| compound | symmetry | case | theory | remark | q$_{min}$ (most negative stable charge) [e] |
|---|---|---|---|---|---|
| monoclinic hafnium dioxide | #14 | oxygen-site carbon paired with hafnium-site niobium (CO–NbHf) | HSE06 hybrid DFT | shallow levels aren't counted | -3 |
| alpha-quartz SiO2 | P3221 | Ga on Si's site next to interstitial Li | HSE06 hybrid DFT | Ga_Si–Li_i(-2) can rearrange into a lower defect; the host may rearrange around Ga_Si–Li_i(-2); some electrons of Ga_Si–Li_i(-2) may be the host's own; Ga_Si–Li_i can rearrange into a lower defect; shallow levels aren't counted | -2 |
| monoclinic ZrO2 | P21/c | Ca on Zr's site next to a vacancy of O | HSE06 hybrid DFT | shallow levels aren't counted | -2 |
| ordered Hf$_{0.5}$Zr$_{0.5}$O$_2$ | #7 | hafnium-site aluminum paired with hafnium-site magnesium (AlHf–MgHf), alloy with ordered site occupancy | HSE06 hybrid DFT | shallow levels aren't counted | -3 |